DFT results

PET-OMat-S (machine-learned potential) gives a (11-20)-oriented hexagonal titanium arsenide TiAs surface (P63/mmc) (film 9.0 angstroms in thickness) a surface energy of 1.30 J/m².
MACE-MPA-0 (machine-learned potential) gives a (100)-oriented orthorhombic Pd2GeSi surface (Pmn21) (film 5.2 angstroms in thickness) a surface energy of 1.14 J/m².
DFT (PBEsol) predicts that the (11-20) surface of alpha-LiAlO2 (R-3m) (5.6 Å film) has a surface energy of 2.10 J/m².
DFT (PBEsol) predicts that the (110) surface of rock-salt ZnO (Fm-3m) (10.7 Å film) (remark: doubtful: it includes the strain energy of another functional's geometry) has a surface energy of 1.63 J/m².
MACE-MPA-0 (machine-learned potential) predicts that a (11-20)-oriented rhombohedral GaIn4As2Sb3 surface (R3m) (film 6.7 angstroms in thickness) has a surface energy of 0.42 J/m².
DFT (PBE) predicts that a (11-20)-oriented rhombohedral cobalt nickel silicide CoNiSi4 surface (R-3m) (film 5.7 angstroms in thickness) has a surface energy of 1.57 J/m².
SevenNet-0 (machine-learned potential) predicts that the (010) surface of VW (Cmmm) (11.0 Å film) has a surface energy of 3.73 J/m².
PET-OMat-S (machine-learned potential) gives a (100)-oriented orthorhombic platinum gallium antimonide Pt2GaSb surface (Pmn21) (film 7.6 angstroms in thickness) a surface energy of 0.85 J/m².
DFT (PBE) gives a (0001)-oriented trigonal Te surface (film 21.9 angstroms in thickness) a surface energy of 0.39 J/m².
r2SCAN meta-GGA gives a (010)-oriented orthorhombic Pb2SnSiCGe3 surface (Amm2) (film 20.7 angstroms in thickness) (remark: doubtful: it includes the strain energy of another functional's geometry) a surface energy of 0.87 J/m².
PET-OMat-S (machine-learned potential) predicts that the (100) surface of monoclinic Ni2Al5 intermetallic (C2/m) (film 13.3 angstroms in thickness) has a surface energy of 1.05 J/m².
PET-MAD-S 1.6 (machine-learned potential) predicts that the (311) surface of CaF2 (Fm-3m) (9.7 Å film) has a surface energy of 1.11 J/m². In the lab, CaF2 (fluorite, Fm-3m) shows a surface energy of 0.45 J/m² (controlled cleavage).